Compound & Symmetry & Case & Theory & Remark & Result \\
\hline
tetragonal MnPd$_{14}$Ga & P4/mmm, no. 123 & neutral H interstitial (H$_{\mathrm{i}}$), 32-atom cell & r²SCAN & - & average DOS within approximately ±0.4 eV of the Fermi level 0.989 states/eV per atom; DOS spin polarization near E$_F$ -10.87 %; total magnetization of the cell 13.33 μB; maximum site-projected spin moment 4.263 μB \\
rhombohedral Y$_4$Zn$_3$Sn & R$\bar{3}$m, no. 166 & (10$\bar{1}$0) facet, 4.4 Å film & WC & - & vacuum work function 2.52 eV \\
AlInGa2O6 & P31 & - & GGA-PBEsol & - & optical absorption threshold at 10 per micron 3.731 eV; reflectance (589 nm) 9.887 %; refractive index at 589 nm 1.917; k at 589 nm 0.000; refractive index at 193 nm 1.880; k at 193 nm 0.446 \\
monoclinic Zr$_2$Co$_{12}$GaSi$_6$ & Pm, no. 6 & close pair & GFN1-xTB (tight binding) & doubtful: it includes the strain energy of another functional's geometry & pair association energy (negative favors association) 0.655 eV \\
Zr2NiSi2 & C2/m & (010) surface, 7.7 Å film & HSE & - & calculated energy band gap 0.00 eV \\
PbCdSn2Se4 & Pm & neutral Sn vacancy (site 1 of 2), 32-atom cell & r2SCAN+rVV10 & - & calculated electronic gap between occupied and empty levels 0.000 eV \\
tetragonal Ir$_2$Rh & I4$_1$/amd, no. 141 & (001) facet, 5.7 Å film & optB88-vdW & - & average DOS within approximately ±0.2 eV of the Fermi level 1.415 states/eV per atom \\
cubic Ti$_2$Ru$_6$C & Fm$\bar{3}$m, no. 225 & - & MACE-MPA-0 (machine-learned potential) & - & VRH Poisson's ratio 0.364; speed of sound (longitudinal, polycrystalline) 6.099 km/s; isotropic aggregate V$_S$ 2.822 km/s; Debye temperature (elastic) 397.1 K \\
tetragonal MgY$_2$Cu$_2$ & P4/mbm, no. 127 & neutral antisite Mg on the Y sublattice (MgY), 30-atom cell & HSE & - & average DOS within approximately ±0.4 eV of the Fermi level 0.697 states/eV per atom \\
rhombohedral Mg$_2$Pb$_3$S$_3$Se$_2$ & R$\bar{3}$m, no. 166 & (11$\bar{2}$0) facet, 8.0 Å film & EV93 & - & ionization potential 4.73 eV \\
orthorhombic Ru$_2$Si & Pnma, no. 62 & Co on the Ru site (CoRu) (site 2 of 2), 1 in 16 & PET-OMat-S (machine-learned potential) & - & substitution energy 0.00 eV \\
monoclinic Mg$_3$ZnLa$_4$Sn$_4$ & C2/m, no. 12 & - & r²SCAN & - & Mg–neighbour distance averaged over the 12 closest atoms 3.281 Å; Zn–neighbour distance averaged over the 12 closest atoms 3.277 Å \\
monoclinic Rh$_2$In$_9$ & P2$_1$/c, no. 14 & (001) facet, 4.8 Å film & GGA-PBEsol & - & average DOS within approximately ±0.2 eV of the Fermi level 0.598 states/eV per atom \\
orthorhombic Rb$_2$TlBr$_3$ & Immm, no. 71 & (001) facet, 7.2 Å film & HSE & - & average nearest-neighbor distance ⟨d$_{NN}$⟩ 3.372 Å; separation of the film's two opposite outermost atomic planes 4.673 Å; separation of the closest pair of atoms 3.365 Å \\
Fr2LuAgBr6 & I4/mmm & Cl substituting for Br, 1 in 18 & SCAN+rVV10 & doubtful: it includes the strain energy of another functional's geometry & substitution energy -0.37 eV \\
triclinic Ac$_2$MnO$_2$Se$_2$ & P$\bar{1}$, no. 2 & neutral native Se interstitial (Se$_{\mathrm{i}}$), 28-atom cell & r²SCAN & - & total magnetization of the cell 0.000 μB; maximum site-projected spin moment 4.136 μB \\